1. orthorhombic Ba2Sr2PBr5 [Immm, orthorhombic]: MACE-MPA-0+D3(BJ) (machine-learned potential) (remark: doubtful: the cell and its end members may not have kept one structure) mixing energy relative to Sr4PBr5 and Ba4PBr5 in the C2/m structure -23.43 meV/atom